First-principles data

Task: estimate the HSE06 hybrid DFT result for Si on the Al site (Si_Al) in Ta3Ru4Al (P4/mmm, no. 123) (1/4 substitution).
Answer: substitution energy 0.61 eV

Task: estimate the optPBE-vdW result for Bi on the Sn site (Bi_Sn) in GeSi3C3Sn (Pm, no. 6) (1/4 substitution) (remark: doubtful: it includes the strain energy of another functional's geometry).
Answer: substitution energy 1.09 eV

Q: What does PET-OMat-S (machine-learned potential) give for C substituting for B in BaPt4B4 (I4/m) (1 in 12)?
A: The substitution energy is 2.27 eV.

Task: estimate the r2SCAN meta-GGA result for Mo on the Ta site (Mo_Ta) in ordered Ta0.5Nb0.5Al (P4/mmm, no. 123) (1/8 substitution).
Answer: substitution energy 0.36 eV

Task: estimate the r²SCAN+rVV10 result for Fe on the Mo site (Fe_Mo) (next to 6 Al and 8 Mo) in Mo4Al3 (I4/mmm, no. 139) (1/20 substitution).
Answer: substitution energy 1.03 eV

Task: estimate the HSE06 hybrid DFT result for As on the S site (As_S) (next to 3 Pt) in Sn2PtS2Se4 (P3m1, no. 156) (1/8 substitution) (remark: doubtful: it includes the strain energy of another functional's geometry).
Answer: substitution energy 0.65 eV

Task: estimate the DFT (PBEsol) result for Si on the Ti site (Si_Ti) in L10 TiAl (1/16 substitution).
Answer: substitution energy -0.04 eV

Q: What does DFT (PBEsol) give for Gd on the Nb site (Gd_Nb) (8-fold site) in γ-Nb5Si3 (1/20 substitution)?
A: The substitution energy is 2.01 eV.

Task: estimate the SevenNet-0 (machine-learned potential) result for Pb on the Bi site (Pb_Bi) in SrBi2Al2O7 (R32, no. 155) (1/8 substitution).
Answer: substitution energy 0.83 eV

Q: What does HSE06 hybrid DFT give for Cl substituting for F (next to 1 Hf and 1 Li) in Li2CaHfF8 (I-4) (1 in 32)?
A: The substitution energy is 3.28 eV.

Q: What does r²SCAN+rVV10 give for Ga on the Nb site (Ga_Nb) in Ba2LaNbO6 (C2/m, no. 12) (1/4 substitution) (remark: doubtful: it includes the strain energy of another functional's geometry)?
A: The substitution energy is 8.28 eV.

Q: What does r2SCAN meta-GGA give for Sn on the Sb site (Sn_Sb) (site 1 of 2) in In6NPSb4 (Pmm2, no. 25) (1/8 substitution)?
A: The substitution energy is 0.79 eV.